- trigonal HfN2O6F2 (space group P-3m1): SevenNet-l3i5+D3(BJ) (machine-learned potential) (remark: doubtful: it relaxed to a cell whose proportions differ from the given one's by over 8%) lowest optical phonon at the zone centre (negative if imaginary) -82.76 cm⁻¹
- rhombohedral SnCdLi2Br6 (space group R3): DFT (r2SCAN) lowest optical phonon at the zone centre (negative if imaginary) 50.86 cm⁻¹, mean electronic relative permittivity 4.246, long-wavelength refractive index (mean over directions) 2.061
- triclinic Ag2BeGeTe3Se (space group P1), (001) biaxial strain, ε∥ = +3%, ε⊥ = 0: PET-OMAD-S (machine-learned potential) lowest optical phonon at the zone centre (negative if imaginary) 34.93 cm⁻¹
- chi-Co3W, (10-10) biaxial strain, ε∥ = +3%, ε⊥ = 0: DFT (PBEsol) lowest optical phonon at the zone centre (negative if imaginary) 94.22 cm⁻¹
- tetragonal BeMgGe2As4 (space group I-4): DFT (r2SCAN) lowest optical phonon at the zone centre (negative if imaginary) 87.42 cm⁻¹
- hexagonal AgCu (space group P-6m2): SevenNet-0 (machine-learned potential) lowest optical phonon at the zone centre (negative if imaginary) 79.11 cm⁻¹
- orthorhombic tantala (Ta2O5) (space group Cmmm), at 3 GPa: hybrid DFT (HSE06) lowest optical phonon at the zone centre (negative if imaginary) -32.08 cm⁻¹
- Ga2Al2N3Sb (space group P3m1), at 5 GPa: DFT (r2SCAN) lowest optical phonon at the zone centre (negative if imaginary) 31.64 cm⁻¹
- tetragonal NiRu2Y3 (space group P4/mmm): DFT (r2SCAN) lowest optical phonon at the zone centre (negative if imaginary) 65.89 cm⁻¹
- VBiO5 (space group C2/c), -0.75% biaxial strain in the (001) plane: DFT (r2SCAN) lowest optical phonon at the zone centre (negative if imaginary) 32.01 cm⁻¹, mean electronic relative permittivity 4.627, long-wavelength refractive index (mean over directions) 2.151
- monoclinic ScNa2PS4 (space group P2/m): MACE-MPA-0 (machine-learned potential) lowest optical phonon at the zone centre (negative if imaginary) -206.6 cm⁻¹
- tetragonal AgLaSi (space group I4_1md), cell parameters taken from LaZnSi: DFT (r2SCAN) lowest optical phonon at the zone centre (negative if imaginary) 80.08 cm⁻¹
- orthorhombic ZnAsI (space group Cmcm): HSE06+D3(BJ) lowest optical phonon at the zone centre (negative if imaginary) 27.12 cm⁻¹
- MoSi2-type AlAu2 (space group I4/mmm), (001) plane strained biaxially by -1%: DFT (r2SCAN) lowest optical phonon at the zone centre (negative if imaginary) 85.71 cm⁻¹
- Ga7PAs6 (space group I-4m2), on the lattice of Ga7PSb6: MACE-MPA-0 (machine-learned potential) lowest optical phonon at the zone centre (negative if imaginary) 40.60 cm⁻¹
- cubic copper selenophosphate (Cu3PSe4) (space group P-43m), (001) plane strained biaxially by -1%: DFT (r2SCAN) lowest optical phonon at the zone centre (negative if imaginary) 56.61 cm⁻¹
- trigonal Zn2Sc (space group P-3m1): hybrid DFT (HSE06) lowest optical phonon at the zone centre (negative if imaginary) 94.06 cm⁻¹
- L21 SnRu2Zr, (001) plane strained biaxially by -1%: HISS lowest optical phonon at the zone centre (negative if imaginary) 196.0 cm⁻¹
- orthorhombic SiGe (space group Fmmm): DFT (LDA) lowest optical phonon at the zone centre (negative if imaginary) 102.4 cm⁻¹
- PTeSe (space group C2/m): DFT (PBEsol) lowest optical phonon at the zone centre (negative if imaginary) 57.71 cm⁻¹
- Zr3TaN (space group Pm-3m): SevenNet-0 (machine-learned potential) lowest optical phonon at the zone centre (negative if imaginary) 67.10 cm⁻¹
- rhombohedral GaMo2C (space group R3m): hybrid DFT (HSE06) lowest optical phonon at the zone centre (negative if imaginary) 116.8 cm⁻¹
- orthorhombic La3AsS2 (space group Immm): SevenNet-0 (machine-learned potential) lowest optical phonon at the zone centre (negative if imaginary) 71.15 cm⁻¹
- tetragonal Sn2NbTa2 (space group P4/mbm): PET-OMAD-S (machine-learned potential) lowest optical phonon at the zone centre (negative if imaginary) 29.80 cm⁻¹